wurtzite GaN with 16.7% Sc on the cation sublattice, (0001) film, in-plane biaxial strain -1%, a single quasi-random Ga₄₀Sc₈N₄₈ configuration, best (lowest) unconstrained path found for reversing P in 48 f.u.
functional: r²SCAN+rVV10
remark: not checked against measurements
barrier height for polarization switching: 109.9 meV per formula unit

bare Pt(111), one impact of a neutral 6.8 eV Xe atom, incident at 30° from the normal, on a line that passes 1.73 Å from Pt at the top and 1.21 Å from Pt at the top, slab at 0 K, depths below the host's highest atom, negative above it
functional: r²SCAN molecular dynamics
remark: one trajectory, not a mean
instantaneous separation r between the projectile and its nearest neighbour at 119.4 fs: 2.22 Å
instantaneous separation r between the projectile and its nearest neighbour at 161.4 fs: 2.81 Å
instantaneous separation r between the projectile and its nearest neighbour at 197.4 fs: 2.98 Å
instantaneous separation r between the projectile and its nearest neighbour at 233.4 fs: 3.27 Å
instantaneous separation r between the projectile and its nearest neighbour at 305.4 fs: 4.14 Å
instantaneous separation r between the projectile and its nearest neighbour at 341.4 fs: 4.67 Å

nitrogen-on-oxygen substitutional defect in InGaZnO₄ (amorphous, low density, 5.24 g/cm³), O position with first-shell Zn at 2.02, 2.04 Å and In at 2.22, 2.23 Å in the undefected host, E_F at the CB minimum, (1/2)N₂ and (1/2)O₂ as energy references
functional: r2SCAN meta-GGA
remark: a learned potential made the glass; not checked against measurements, and a related check on crystals missed; a single hole may be bound too weakly; one site in one model
formation energy in charge state 0: 4.68 eV

acid–base equilibrium [Ga(NH₃)₂(H₂O)₄]³⁺ ⇌ H⁺ + [Ga(NH₃)₂(OH)(H₂O)₃]²⁺ in aqueous medium
functional: DLPNO-CCSD(T)/CBS//B3LYP-D4 plus ωB97M-V/SMD solvation with no outer waters and a literature proton hydration energy
remark: the same calculation in ωB97M-V/SMD missed its lab check; the method's mean absolute error on like measurements is 4.4 log units
pKa value at 25 °C: -2.1

SiHN(C(CH₃)(NCH(CH₃)₂))(CH(CH₃)₂)* → iPr-amd* + SiH* on Co(0001), iPr-amd: N,N'-diisopropylacetamidinate
functional: harmonic transition-state theory on optB88-vdW//rev-vdW-DF2
remark: the same calculation in rev-vdW-DF2 missed its lab check on barriers
log10 of the rate constant of the forward reaction in s⁻¹ at 200 °C: 9.2
log10 of the rate constant of the forward reaction in s⁻¹ at 300 °C: 9.7
log10 of the rate constant of the forward reaction in s⁻¹ at 400 °C: 10.1
base-10 logarithm of the per-site reverse rate constant in s⁻¹ at 300 °C and unit coverages: 8.6

gaseous GeOF2, name: difluorooxogermanium
functional: ωB97M-V without VV10//ωB97X-D3(BJ)
remark: not checked against measurements
rotationally averaged electronic polarisability in the static limit: 4.64 Å3

amorphous Al₂O₃ surface with an F coverage of 7.2 nm⁻², top Al atom (originally bonded to 2 O and 2 F) carrying 2 NH3, in-plane supercell area: 1.11 nm2
functional: r²SCAN+rVV10
remark: a state may be metastable; one patch of a glass that a learned potential made; the surface is metastable, as it has a lower form
QTAIM charge of the Al atom: 2.58 e
Σq_Bader over the ligands: 0.09 e
outward relaxation of the Al atom: 0.34 Å
minimum bond length of the Al atom to the surface: 1.79 Å
residual coordination number of the Al atom to the surface: 3

reaction Ir(O₂CH)(g) → Ir(g) + O₂CH(g)
functional: CCSD(T)//ωB97X-D3(BJ)
remark: not checked against measurements; a ground state's spin is unsure
bond dissociation energy D_0: 3.30 eV

aqueous Si–N bond cleavage by HF and H₃O⁺ at a Si(NH₂)-NH corner site of the Si₄(NH)₆ cage model of silicon nitride (other corners H-terminated), adduct-free direct pathway, 1 M etchant as a preformed complex, 3 added explicit waters
functional: ωB97M-V/C-PCM//B3LYP-D4
remark: this method missed its lab check; the change with temperature is unreliable; ωB97M-V's Si-N barriers are far below those from measured etch rates
common logarithm of the transition-state theory (TST) rate per bond per second with 1 molar pre-associated etchant at 80 °C: 9.9

the aqueous cleavage of the Si-N bond of Si(NHSiH3)2(OH)-NHSiH3 (a cluster model of silicon nitride) by HF with acetic acid, 3 further explicit waters, etchant at 1 mol/L, its parts already together, an alternative to the lowest path found, associative path
functional: r²SCAN-D4/SMD//B3LYP-D4
remark: this method missed its lab check; ωB97M-V's Si-N barriers are far below those from measured etch rates
Δ‡G at 25 °C (greatest increase from the reactants or any preceding local minimum): 35.3 kJ mol⁻¹

metallic rhodium in No. 225, randomly distributed N interstitials, 5.8 defects per 100 lattice sites
functional: LDA on PBEsol geometries
Fermi-level DOS per atom: 1.4 states/(eV atom)

the gas-phase oxidative addition Rh(C2H4)2(acac) + SiH4 → RhH(C2H4)2(SiH3)(acac), acac: acetylacetonate
functional: ωB97X-D3(BJ)
Δ_rS(298 K, 1 bar): -138.8 J/(mol K)
change in zero-point energy on reaction: 10.8 kJ mol⁻¹

the reaction MoF6* → MoF5* + F* on Si-terminated tetragonal MoSi2(112) precovered with 16.9 Si per nm², 1.24 nm² cell
functional: RPBE//rev-vdW-DF2
remark: the surface itself rearranges; the layer rearranges into a lower form than its reference; an adsorbed state may be short-lived; a ligand has nearly left the adsorbed molecule; the layer has a lower arrangement that the search missed; counts from the reactant's rearranged layer; only an estimate, as no saddle converged; further bonds break past the saddle; the top lies below the separated reactants or products
reverse barrier referenced to the products adsorbed separately: 0.13 eV

Al(CH₃)Cl/W(110) adsorption system
functional: rev-vdW-DF2
remark: this method missed its lab check; a bond is so stretched that an adsorbate may be little more than its pieces; some starts fell apart, so it may be short-lived
formation energy (reference phases: Al(s), CH₄(g), HCl(g), H₂(g)): -2.43 eV

clean Ru(0001) vs. amorphous SiO₂ with 4.1 OH/nm², initial uptake of tricarbonyl(trimethylenemethane)ruthenium after the inhibitor pentanenitrile (100 Pa; a layer with a one-molecule gap in each cell wherever it stays), under 10 Pa of precursor
functional: transition-state theory on r²SCAN+rVV10 (no better than guessing on published processes)
remark: this method missed its lab check on sticking probabilities; first steps on ideal surfaces, not a film's selectivity; one patch of a glass that a learned potential made; the limits are for a further step that takes 1 s or no time; the reference surface relaxed to a lower form; the slab has a lower form; this approach missed its lab check on selectivity; uptake on Ru(0001) may be too high
lower bound on log10 of the ratio of uptake rates, Ru(0001) to SiO₂, at 250 °C: 7.3
lower bound on log10 of the ratio of uptake rates, Ru(0001) to SiO₂, at 350 °C: 7.0
upper estimate of log10 of the uptake rate on Ru(0001) relative to SiO₂ at 250 °C: 8.8
upper estimate of log10 of the uptake rate on Ru(0001) relative to SiO₂ at 350 °C: 10.3

amorphous SiO2 with 4.1 OH per nm², MoO2Cl2 adsorbed on a full inhibitor layer of butyl(dimethylamino)dimethylsilane (bound by SiMe2(nBu)(NMe2) + H* → SiC6H15* + C2H7N; 2.1 per nm²), 1.45 nm² cell
functional: transition-state theory on ωB97M-V//r²SCAN+rVV10
remark: not checked against measurements; one patch of a glass that a learned potential made; the slab has a lower form; with estimated vibrations
log10(k_des/s⁻¹) for molecular desorption at 250 °C: 12.3